Compound; System; Theory; Remark; Transition level above valence band of amorphous ZrO2 (0/-1) [eV]
interstitial O near the interface of amorphous ZrO2 on amorphous Al2O3; 2.7 Å into the amorphous ZrO2 from interface 1, bonded to 1 Al + 1 O at charge +2, bonded to 3 Al at charge -2; r²SCAN; "one site in one model; a metastable level in HSE06; includes a wider rearrangement of the stack; the defect moves or rebonds away from this site; not converged with the cell's size; its depth differs with its charge; the same calculation in HSE06 missed its lab check"; 1.25